First-principles data

In2Ca [P6_3/mmc]
functional: DFT-r2SCAN
cell parameter a: 4.904 Å
c-axis lattice parameter: 7.811 Å
theoretical density: 5.506 g cm⁻³
⟨dNN⟩: 3.035 Å
minimum interatomic distance: 2.935 Å
experiment: a = 4.9, c = 7.75 Å (In2Ca type)